Simulation summary

[LAK on r2SCAN geometries] amorphous InGaZnO4 of low density (5.24 g/cm³), O atom (neighbours Ga at 1.85 Å (which has 4 O), Ga at 1.93 Å (5 O), Zn at 2.12 Å (4 O), In at 2.25 Å (6 O); 3.6 Å from the defect) at an O vacancy (charge 0; the missing O was bonded to 2 In and 1 Ga; nearest metals In at 1.7 Å, In at 1.8 Å, Ga at 2.2 Å, Ga at 2.9 Å and In at 3.4 Å) (remark: such values missed their lab check; a learned potential made the glass; the sign means little, as η is near 1): quadrupole coupling C_Q of ¹⁷O = -2.79 MHz, field-gradient asymmetry η = 0.99
[LAK on r2SCAN geometries] a-InZnO (In:Zn = 1:3), O atom (bonded to 2 In and 2 Zn; 2.75 Å from the defect) at an O vacancy holding one H (charge -1; as H on metal; the missing O was bonded to 2 In and 2 Zn; nearest metals Zn at 1.8 Å, In at 2.0 Å, In at 2.3 Å, Zn at 2.4 Å and Zn at 3.3 Å) (remark: such values missed their lab check; a learned potential made the glass; it may ionize in a larger cell; metals trap two of the electrons, and in HSE06 such forms are almost never as stable as charge +1): quadrupole coupling C_Q of ¹⁷O = 1.13 MHz